β-lithium orthovanadate, ion: Li, by: vacancy by the learned potential PET-MAD (on structures that it relaxed and DFT didn't) => Li vacancy migration barrier from a machine-learned potential 0.54 eV, Li vacancy migration barrier for 3D diffusion (machine-learning potential) 0.63 eV
LiMgRhCl6 (P2/c), ion: Li, by: vacancy by the learned potential PET-MAD (on structures that it relaxed and DFT didn't) => Li vacancy migration barrier from a machine-learned potential 0.33 eV
orthorhombic Co₃Li₅O₈ (F222), ion: Li, by: vacancy by the learned potential PET-OMat (on structures that it relaxed and DFT didn't) => Li vacancy migration barrier from a machine-learned potential 0.80 eV, Li vacancy migration barrier for 3D diffusion (machine-learning potential) 1.00 eV
rhombohedral Li₆O₇Zn₄ (R3), ion: Li, by: vacancy by the learned potential PET-MAD (on structures that it relaxed and DFT didn't) => Li vacancy migration barrier from a machine-learned potential 0.58 eV, Li vacancy migration barrier for 3D diffusion (machine-learning potential) 0.59 eV
tetragonal AcLiO₄Zr (P4/nmm), ion: Li, by: vacancy by the learned potential PET-MAD (on structures that it relaxed and DFT didn't) => Li vacancy migration barrier from a machine-learned potential 0.22 eV